{"compound": "amorphous HfO2 with 6.7 OH per nm²", "system": "reaction C3H4F3S* → C3H3F3 + S* + H* at a full inhibitor layer of CF3C2H4SH (bound by CF3C2H4SH + OH* → C3H4SF3* + H2O; 3.3 per nm²), 1.19 nm² cell", "method": "transition-state theory on optB88-vdW//r2SCAN+rVV10", "remark": "r2SCAN+rVV10 missed its lab check on layers' densities and losses; one patch of a glass that a learned potential made; with estimated vibrations", "log10 of the first-order rate constant of the forward reaction in s⁻¹ at 250 °C": -4.2}